Calculated properties

Crystal	Symmetry	Case	Theory	Remark	Result
tetragonal sodium uranium fluoride Na2UF8	I4/mmm	-	PBEsol	-	hole effective mass (harmonic mean over directions) 4.007 m₀
monoclinic CsKI2O6	Pm	+1.5% biaxial strain in the (001) plane	vdW-DF-cx	-	hole effective mass (harmonic mean over directions) 1.211 m₀
C2As2F12N2Te4	P21/c	at 2 GPa	rev-vdW-DF2	doubtful	hole effective mass (harmonic mean over directions) 2.691 m₀
rhombohedral C6H18Cr2N12	R-3	+1.6% uniaxial strain along [1-100]	r2SCAN+rVV10	doubtful	hole effective mass (harmonic mean over directions) 6.721 m₀
tetragonal strontium scandium niobium oxide Sr2ScNbO6	I4/m	-	vdW-DF2	doubtful	hole effective mass (harmonic mean over directions) 2.190 m₀
monoclinic lead tin zinc selenide Pb2SnZnSe4	Pm	-	PBEsol	-	hole effective mass (harmonic mean over directions) 0.428 m₀; median optical transition energy E_med 3.415 eV
orthorhombic B4PAsSb2	Amm2	-	r²SCAN	-	hole effective mass (harmonic mean over directions) 0.220 m₀
orthorhombic Ag2MgGeS2Se2	Fmm2	-	r²SCAN	doubtful	hole effective mass (harmonic mean over directions) 0.395 m₀
trigonal Cd2HgSe2Te	P3m1	-	MGGAC	-	hole effective mass (harmonic mean over directions) 0.255 m₀; median optical transition energy E_med 5.182 eV
cubic lead aluminum niobium oxide Pb2AlNbO6	Fm-3m	-	vdW-DF2	-	hole effective mass (harmonic mean over directions) 0.507 m₀; shear modulus (VRH average) 80.14 GPa; polycrystalline Young's modulus (Hill) 205.4 GPa; elastic modulus C11 229.0 GPa; elastic modulus C12 121.0 GPa
monoclinic PbSi4O9	C2	-	r2SCAN+rVV10	doubtful	hole effective mass (harmonic mean over directions) 2.528 m₀
orthorhombic BN	Fmm2	-	r2SCAN+rVV10	-	hole effective mass (harmonic mean over directions) 0.929 m₀
rhombohedral Pb3Cd2S4Se	R3m	-	r²SCAN	-	hole effective mass (harmonic mean over directions) 0.324 m₀
double perovskite Ba2ZnUO6	-	-	mTASK	doubtful	hole effective mass (harmonic mean over directions) 1.236 m₀
hexagonal lanthanum copper tin selenide La3CuSnSe7	P6_3	-	PBEsol	-	hole effective mass (harmonic mean over directions) 0.424 m₀
monoclinic hafnium chloride HfCl4	P2/c	-2% biaxial strain in the (001) plane	SCAN	doubtful	hole effective mass (harmonic mean over directions) 1.662 m₀
hexagonal CsAs4N3O6	P6/mmm	-	mBJ	-	hole effective mass (harmonic mean over directions) 2.829 m₀
orthorhombic LaHfNO2	Pmma	at 2.5 GPa	PBEsol	-	hole effective mass (harmonic mean over directions) 0.576 m₀
SrTlO6I	P312	-	PBEsol	doubtful	hole effective mass (harmonic mean over directions) 5.346 m₀
MoO3-II	P2_1/m	+3% shear strain between [100] and [010]	r2SCAN+rVV10	doubtful	hole effective mass (harmonic mean over directions) 1.700 m₀
LaBiO3	P-3m1	-	r²SCAN	-	hole effective mass (harmonic mean over directions) 1.866 m₀
MgHgZn2TeSe3	Cm	+1.5% biaxial strain in the (001) plane	r²SCAN	-	hole effective mass (harmonic mean over directions) 0.283 m₀; energy difference ΔE with respect to the unstrained lattice 2.013 meV atom⁻¹; average in-plane stress (tensile positive) 0.826 GPa
HfVO4	C2/m	+0.8% biaxial strain in the (001) plane	PBEsol	doubtful: the gap is so narrow that the bands may be inverted	hole effective mass (harmonic mean over directions) 4.670 m₀
tetragonal RbCdCl2Br	P4/mmm	-1% uniaxial strain along [001]	r²SCAN	-	hole effective mass (harmonic mean over directions) 0.551 m₀; energy difference ΔE with respect to the unstrained lattice 0.610 meV atom⁻¹; axial stress under uniaxial loading (tensile positive) -0.537 GPa